Calculated properties

gaseous InMe3(OMe2), name: (dimethyl ether)trimethylindium
functional: CCSD(T)//ωB97X-D3(BJ)
remark: not checked against measurements
IP_vert: 8.55 eV
adiabatic ionization energy: 7.48 eV

Al(CH3)3 adsorbed on the Al-terminated Al3Ti(110) surface pre-covered by 17.9 Ti nm⁻², lateral cell area: 1.4 nm²
functional: optB88-vdW//rev-vdW-DF2
remark: the same calculation in rev-vdW-DF2 missed its lab check on clean surfaces; the surface itself rearranges; the program warned about an electronic state; an adsorbed state may be short-lived; it may split as it lands
energy of adsorption (negative = exothermic): -3.16 eV

hexagonal Al3 Ir1 in P6_3/mmc, unsupported (0001) film with a thickness of 0.77 nm, made, atomic layers: 6, termination: Al on both faces, as-cut spacing to next Al/Ir layer: 1.32 Å
functional: PBEsol on rescaled r2SCAN geometries
N(EF): 0.346 states/(eV atom)

initially unpassivated niobium (110) surface with hydrogen adsorbed to an areal density of 4.3 atoms/nm², A = 0.92 nm² per surface cell
functional: r2SCAN+rVV10
Q_Bader (mean) of added H bound to 3 Nb: -0.61 e
average H–Nb bond length of added H bonded to 3 Nb: 2.035 Å

hexagonal tantalum disilicide in P6_222, S at a vacancy trap on the Si sublattice, S coordinated by 5 Ta and 7 Si, vacancy formation energy included, S referenced to S2 gas and removed Si to elemental Si
functional: r2SCAN+rVV10 on rescaled r2SCAN geometries
remark: not checked against measurements
solution energy without ZPE correction: 0.21 eV
ZPE-corrected solution energy (ZPE from r2SCAN): 0.24 eV

H-covered Ge(111) with one adatom bound to each topmost Ge, etch step (*Ge)GeF3 + H2O(g) → *GeH + GeF3(OH)(g) (H2O breaking the last Ge-Ge back bond; once the site has reacted with 2 HF), 1.25 nm² slab model
functional: rev-vdW-DF2//r2SCAN+rVV10
remark: r2SCAN+rVV10 missed its lab check on barriers; may include the relief of strain in an etched pit
activation energy of the reverse reaction starting from the adsorbed products: 1.30 eV

decomposition of TaF5* to TaF4* + F* over aluminum-terminated Al3Ta(110) with preadsorbed tantalum (17.9 atoms/nm²), lateral cell area: 1.4 nm²
functional: harmonic transition-state theory on RPBE//rev-vdW-DF2
remark: may be too fast, as any rise to the separated fragments isn't counted
log10 of the reactive sticking coefficient at 300 °C: 0.0

the aqueous cleavage of the Ti-N bond of TiF3-NH2 (a cluster model of the oxidised surface of a nitride of Ti) by OH⁻, 3 further explicit waters, etchant at 1 mol/L, hydrolysis
functional: PBE0-D3(BJ)/SMD//B3LYP-D4
remark: this method missed its lab check; includes the metal's uptake of water; the metal may hold too few waters
Gibbs energy change ΔG for forming the prereaction complex from the separated reactants at 25 °C: -143.4 kJ/mol
G(TS) − ΣG(isolated reactants) for Ti–N bond cleavage at 25 °C: -109.9 kJ/mol
Gibbs free energy of the product complex relative to the separated reactants at 25 °C: -137.0 kJ/mol

NbSi2 in P6222, Ti migration by the vacancy mechanism, on Nb's site, paired with a vacancy of Nb
functional: PBEsol on r2SCAN geometries
remark: not checked against measurements
binding energy of the solute–vacancy pair (positive values mean binding): 0.03 eV

monoclinic HfO2(010) slab contacted on both sides by TiN(001), O atom (bonded to 3 Hf at 1.97 to 2.78 Å; 3.0 Å from the defect's centre; 4.5 Å into the monoclinic HfO2(010) from the electrode's outer plane) at interstitial O (4.1 Å into the monoclinic HfO2(010) from the electrode's outer plane) in a stack
functional: DFT-r2SCAN
remark: one small model of the interface; the stack has a lower, rebuilt form; includes a wider rearrangement of the stack; atoms move off their sites
O Bader charge (ground state): -1.32 e
number of screening electrons drawn onto the core-hole atom in states within roughly 1 eV of the Fermi energy: 0.00

Cl-doped amorphous Ga-Zn-O (one Cl_O, Ga:Zn = 5:1), per-site values, averaged
functional: HSE06 (relaxed in HSE06)
remark: a learned potential made the glass; not checked against measurements
Ec − ε(-1/+1): 0.04 eV

B impurity at the fcc Rh Σ9 (114)[1-10] symmetric tilt GB, 0.82 at/nm² of solute
functional: RPBE
remark: the same calculation in r2SCAN missed its lab check
min. E_seg, E(most stable segregation site) − E(most stable site in bulk Rh): -0.53 eV

reaction IrCp(CO)2* → Ir(CO)2* + (Cp)* on Ir(211) precovered with 7.7 CO per nm², lateral cell area: 1.82 nm²
functional: optB88-vdW//rev-vdW-DF2
remark: the same calculation in rev-vdW-DF2 missed its lab check on clean surfaces' barriers; the saddle has no imaginary mode on a rigid slab; the clean surface's value is doubtful
coverage-induced shift of the transition-state energy from its clean-surface value, both relative to the gas phase: 2.01 eV

pristine NiAl (110) facet, F atom (bonded to Al of the surface) of reacted SF4 (split into S (on Al and Ni), 2 × F (on Al and Ni) and 2 × F (on Al)), coverage 1.08 × 10¹⁴ cm⁻²
functional: PBEsol ΔSCF on r2SCAN+rVV10 geometries
remark: not checked against measurements; other products may be lower
ΔEB(F 1s) + Φ(adsorbate-free surface), relative to the average over 4 F bonded to S in gaseous SF4: -4.94 eV

perovskite CaTiO3 with 2 Sr for Ca and 2 Hf for Ti in 8 formula units, one quasi-random cell, stress-free, space group Cc
functional: DD-PBE0 on r2SCAN+rVV10 geometries
remark: not checked against measurements
calculated E_gap: 4.40 eV

O at the coincidence interface of Mo(110) with two sheets of graphene, one solute atom per 1.12 nm², matched at 16:22 surface cells, rotated by 6.2°, graphene strained by -0.1% and -2.6%
functional: rev-vdW-DF2
remark: not checked against measurements; an idealized interface, with no sites tried inside the graphene
segregation energy at the most stable site, relative to an interstitial site in bulk Mo (negative = favorable segregation): -2.99 eV

amorphous In-Zn oxide (In:Zn = 1:2), O atom (bonded to 1 In and 3 Zn at 1.90 to 2.20 Å), defect-free, quenched sample 5
functional: r2SCAN with semicore states
remark: such values missed their lab check; a learned potential made the glass; the sign means little, as η is near 1
electric quadrupole coupling constant C_Q of the O-17 nucleus: 1.88 MHz

amorphous mixed oxide of indium, gallium and zinc in the atomic proportions 1:3:6, O atom (bonded to 4 Zn; 3.33 Å from the defect) at an O vacancy (charge +2; the missing O was bonded to 1 In, 1 Ga and 2 Zn; nearest metals Ga at 2.2 Å, Zn at 2.2 Å, Zn at 2.3 Å, In at 2.5 Å and Zn at 2.9 Å)
functional: DFT-r2SCAN
remark: not checked against measurements; a learned potential made the glass; without the cell's charged background, about 0.2 eV higher per unit of positive charge; with the core hole its sign may differ
initial-state O 1s core-level shift (CLS) from the mean O binding energy in the defect-free film: -0.13 eV
O 1s binding energy shift in the initial-state approximation, relative to the same atom without the defect: 0.18 eV

Si(100)-(2×1) slab with one OH at the same end of every dimer in a row and one H at the opposite end, Al atom (bonded to 3 N, and to O of the surface) of intact adsorbed Al(NMe2)3, coverage 0.85 × 10¹⁴ cm⁻²
functional: r2SCAN+rVV10
remark: the surface is metastable, as it has a lower form; at best metastable, as a reacted form is lower
min. Al-N bond distance: 1.80 Å
maximum Al–N bond length: 1.86 Å
d(Al–O_surf): 1.93 Å
height along the surface normal, measured from the adsorbate-free slab's topmost heavy atom: 1.8 Å

Si0.75Ge0.25(001)-(2×1) with all other surface sites capped by H, band of the umbrella of SiH3 bonded to Si (2 modes per cell) at the reacting site after the step Si2H6(g) → SiH3* + SiH3* (at the two atoms of one dimer (bare Si and bare Si)), A_cell = 2.4 nm²
functional: r2SCAN+rVV10
remark: the product may have lower forms
lower end of the band's harmonic frequency range: 850 cm^-1
position of the band's highest-lying mode in the harmonic approximation: 866 cm^-1
harmonic vibrational frequency for an electric field normal to the surface: 866 cm^-1
ω_harm (E ∥ surface): 850 cm^-1

alpha-quartz GeO2 in P3121, N on O's site next to P on Ge's site, in its lowest form at each charge
functional: DFT-r2SCAN
remark: the pair may not be bound; the supercell may bias an open shell's anisotropy; not checked against measurements
lowest principal value of the force dipole tensor at defect charge q = +1, Fermi level at the top of the valence band (positive when it dilates the crystal): -3.1 eV
intermediate principal value of the elastic dipole tensor (positive = expansive) for charge state +1, Fermi level at the VBM: -2.3 eV
largest principal value of the elastic dipole tensor in charge state +1 with the Fermi level at the VBM (positive for lattice expansion): -0.9 eV

rhombohedral IGZO in R3m, Sb(Ga) defect, ordered model, q = +2, n_def = 1×10²⁰ cm⁻³, T = 300 K, BTE-RTA without phonon-carrier scattering
functional: r2SCAN + T-matrix and Boltzmann transport
remark: this method missed its lab check on dopants that give free carriers; the defect's scattering is probably a little low; the real, disordered material conducts heat much less well
phonon MFP at 50% thermal conductivity accumulation: 200 nm

an O vacancy near the interface of amorphous HfO2 on amorphous SiO2 (model 2), 0.3 Å into the amorphous HfO2 from interface 1, total charge 0, reaction: the O vacancy + H2 → 2 H on its cations
functional: DFT-r2SCAN
remark: one path at one site in one model; the H2 is bound to the site; may include a change elsewhere in the stack; a doubtful saddle; no saddle lies above both ends; not checked against measurements
Ea,rev: 1.30 eV

reaction MoH2Cp2* → MoH2(Cp)* + (Cp)* on Si-terminated tetragonal MoSi2(112) precovered with 4.8 CH3 per nm², lateral cell area: 1.65 nm²
functional: RPBE//rev-vdW-DF2
remark: the surface itself rearranges; the layer rearranges into a higher form than its reference, and a lower one may exist; DFT didn't follow the whole path
transition-state energy relative to the gas-phase reactant: 4.68 eV